{"compound": "monoclinic TaTe2", "space_group": "C2/m", "method": "optB88-vdW", "remark": "doubtful: a reported test of magnetic order or of stability may not show what is said of it", "DOS near E_F (about ±0.4 eV) [states/eV per atom]": 0.408}
{"compound": "ordered Mg2.5Cd0.5Ga", "space_group": "Amm2", "method": "r2SCAN", "DOS near E_F (about ±0.4 eV) [states/eV per atom]": 0.292}
{"compound": "ScNi2Al3", "space_group": "P63/mmc", "system": "neutral V_Al (4-fold site), 48-atom simulation cell", "method": "HSE06", "DOS near E_F (about ±0.4 eV) [states/eV per atom]": 0.290}
{"compound": "Mg5Rh6Bi", "space_group": "C2/m", "system": "neutral V_Mg (site 2 of 3), 36-atom simulation cell", "method": "r2SCAN+D3(BJ)", "DOS near E_F (about ±0.4 eV) [states/eV per atom]": 0.429}